Computed values

crystal  space group  case  method  remark  result
CsCu3S2  P-3m1  temperature: 300  derived from AMSET without the carriers' screening of phonons (r2SCAN's bands fitted to HSE06's, with spin-orbit coupling), and from the phonons' Boltzmann equation (r2SCAN)  -  peak figure of merit with holes at 900 K for the lattice scaled from 300 K 0.83
Sr5As4  Cmce  -  r2SCAN+rVV10  -  density 4.61 g/cm³; energy above competing phases -10 meV/atom; cohesive energy 3.80 eV/atom
RhSb3 (rhodium triantimonide)  Im-3  -  HSE06, intrinsic part, bands filled at 300 K  -  spin Hall conductivity in HSE06 -3 ħ/e S/cm; spin Hall conductivity in HSE06 with the spin along its own flow 2 ħ/e S/cm
MnGa2Al2  Pn-3m  double counting: fixed, bands: r2scan, kelvin: 600  r2SCAN+DMFT at 600 K with a fixed double counting  -  resistivity's change with a tenth of the assumed scattering rate 71 %
Tl2Ba2Pb2Mg3Ge4S16  I-42d  -  HSE06 hybrid DFT  -  volume 25.8 Å³/atom
RuSi  Pnma  -  r2SCAN meta-GGA  -  magnetic moment 0.00 μB/atom
Li3Mn4Co5Sb4  P-43m  -  r2SCAN meta-GGA  -  shear modulus 64 GPa; Young's modulus 160 GPa
ScTaO4 (scandium orthotantalate)  I41md  -  r2SCAN meta-GGA  -  electronic permittivity 4.78; lowest optical vibration at Γ 99 cm⁻¹; highest vibration at Γ, with the longitudinal shift 846 cm⁻¹; mean frequency of the polar vibrations 195 cm⁻¹
Ni2Ge3O8  R-3m  -  r2SCAN+U  -  magnetic moment 0.00 μB/atom
ordered Cd0.25Zn0.75Te  I-42m  carriers: electrons  PBEsol, with HSE06's band energies  -  acoustic phonons' share of the electrons' resistance, to the nearest 5% 5 %; electrons' density-of-states mass on HSE06's bands 0.11 mₑ
CaMgZn4Al4Ge4  P-3m1  -  r2SCAN meta-GGA  -  magnetic moment 0.00 μB/atom
Ga3O4  P2/m  -  r2SCAN meta-GGA  -  shear modulus 40 GPa; Young's modulus 104 GPa
FeSe2 (iron diselenide)  Pa-3  (100) facet, no spin  DFT-LDA  -  surface energy 1.27 J/m2
Ag5Cd4Ga9Te20  R3  -  r2SCAN+rVV10  -  density 5.95 g/cm³; cohesive energy 2.91 eV/atom
Zr3N2  R-3c  -  r2SCAN meta-GGA  -  magnetic moment 0.00 μB/atom
Ba11Cd6Sb12  C2/m  -  r2SCAN+rVV10  -  formation energy -1.04 eV/atom
layered perovskite BaLa2In2O7  -  -  r2SCAN meta-GGA  -  density 6.85 g/cm³; energy above competing phases -6 meV/atom; cohesive energy 5.70 eV/atom
AgHg3(20-21) slab  P-6m2  -  DFT-LDA  -  surface energy 0.49 J/m2
RbBaSnNbO6  F-43m  temperature: 300  r2SCAN meta-GGA  -  lattice thermal conductivity in its best direction at 300 K by the Boltzmann equation in r2SCAN 9.23 W/(m K); mean lattice thermal conductivity with one isotope of each element at 300 K by the Boltzmann equation in r2SCAN 9.36 W/(m K); share of the heat-carrying phonons' scattering that is by four-phonon collisions at 300 K by the Boltzmann equation in r2SCAN 4.0 %; free path beyond which half of the heat is carried at 300 K by the Boltzmann equation in r2SCAN 43.0 nm; lattice thermal conductivity along a at 300 K by the Boltzmann equation in r2SCAN 9.23 W/(m K); lattice thermal conductivity along b at 300 K by the Boltzmann equation in r2SCAN 9.23 W/(m K)
Zr3Cu2AlN  Fd-3m  -  DFT (PBEsol)  -  shear modulus 82 GPa; Young's modulus 211 GPa
NdCr(BO3)2  R-3  -  r2SCAN meta-GGA  -  density 4.84 g/cm³; energy above competing phases 25 meV/atom
marcasite-type osmium diphosphide  -  -  HSE06 hybrid DFT  -  calculated least direct gap 1.81 eV
SrCaSn2O6  Pmmn  (103) surface  r2SCAN meta-GGA  -  surface energy 0.97 J/m2
PbSn3O8  P2  wavelength: 355, thickness: 2000, diameter: 50, bias: 3, gap: HSE06, bands: semilocal, shift: 0.6  AMSET (on r2SCAN's bands)  with an input set by hand  mobility of electrons in the photodiode 327.5 cm²/(V s); mobility of holes in the photodiode 2.4 cm²/(V s)
MgSn2Sb3  Immm  -  r2SCAN meta-GGA  -  shear modulus 17 GPa; Young's modulus 47 GPa
thortveitite-type scandium digermanate  -  -  r2SCAN meta-GGA  -  formation energy -2.76 eV/atom
Cr3Al2Ge4(311) slab  Fdd2  -  r2SCAN meta-GGA  -  surface energy 1.03 J/m2
Hf3TiAl3  P6mm  -  r2SCAN meta-GGA  -  density 8.61 g/cm³; energy above competing phases -4 meV/atom; cohesive energy 5.39 eV/atom; states at Fermi level 0.38 per eV per atom
ordered PtSe0.25S0.75  P-4m2  -  r2SCAN with the gap of HSE06, with independent particles  -  film's extinction coefficient k at 193 nm 1.38; film's refractive index n at 193 nm 2.25
Sr4Au2BiSb  P4/mmm  -  r2SCAN+rVV10  -  volume 30.5 Å³/atom
FeAlGe  I4mm  -  r2SCAN meta-GGA  -  shear modulus 84 GPa; Young's modulus 209 GPa
Ti2Cu2Be15  R-3m  spin-orbit: if heavy  r2SCAN meta-GGA  -  resistivity at 300 K of a square wire 8 nm wide in r2SCAN, with any correction for spin-orbit coupling 32.1 μΩ cm